Simulation summary

Formula & Symmetry & Theory & Result \\
\hline
CeThPu2P4 & P2/m & r²SCAN & theoretical minimum direct band gap 0.13 eV; bandgap calculated with spin–orbit coupling (SOC) 0.00 eV \\
BaUP2S8 & P42/mbc & r2SCAN+rVV10 & average partial charge on barium by Bader partitioning 1.54 e; average partial charge on uranium by Bader partitioning 2.17 e; average partial charge on phosphorus by Bader partitioning 1.63 e; average partial charge on sulfur by Bader partitioning -0.87 e \\
Ag2CoAlF7 & P-1 & r2SCAN+U & F 2p PDOS per atom integrated over occupied states 5.7; mean energy of the filled fluorine 2p states measured from the valence band edge -4.43 eV \\
KYb2F7 & Cmmm & r²SCAN & volume magnetization μ0M 0.14 T \\
LiEu4(CN2)3I3 & P63/mmc & r²SCAN & absolute value of the spin moment μS at the Eu site (SOC included) 6.74 μB; spin contribution to the total magnetic moment with SOC 27.92 μB per formula unit \\
RhPd2Pt6 & C2/m & r²SCAN & formation energy -0.01 eV atom⁻¹ \\
Mg3Pd2In2 & R-3m & r²SCAN & B0 76 GPa \\
YAgAs2 & Pnma & r²SCAN & Y 4d PDOS at EF (states/eV/Y atom) 0.085; Ag 4d PDOS at EF (states/eV/Ag atom) 0.032; As 4s PDOS at EF (states/eV/As atom) 0.012; As 4p PDOS at EF (states/eV/As atom) 0.16 \\
Zr2FePtBi2 & I-42d & r²SCAN & shear modulus 56.2 GPa; tensile modulus 148 GPa; transverse contraction ratio 0.31; density ρ 11 g/cm3; bulk modulus 131 GPa; universal anisotropy index A^U 0.16 \\
KGdSe4 & P4/nbm & r2SCAN+rVV10 shifted to the HSE06 gap & theoretical E_onset − Eg 1.03 eV; direct absorption onset at α = 10 μm⁻¹ 2.72 eV; α_dir(589 nm) 0.00 per μm; ideal solar cell efficiency for a 0.5 μm thick absorber with direct absorption only 7.8 % \\
Y5NbRu6 & Immm & r²SCAN & unscreened free-carrier plasma energy ħω_p 5.40 eV; minimum Drude plasma frequency over polarization directions 5.14 eV; lowest plasmon energy ħω_pl 11.67 eV; absorptance averaged over the solar spectrum in the opaque limit 43 %; luminous transmittance of a 10 nm thick film 29 %; spectral extent of optical hyperbolicity 0.00 eV \\
LiSiBO4 & I-4 & r²SCAN & Si 3p PDOS per atom integrated over occupied states 0.9; mean energy of the filled silicon 3p states measured from the valence band edge -4.40 eV; B 2p PDOS per atom integrated over occupied states 1.1; mean energy of the filled boron 2p states measured from the valence band edge -5.30 eV; O 2p PDOS per atom integrated over occupied states 5.1; mean energy of the filled oxygen 2p states measured from the valence band edge -2.57 eV \\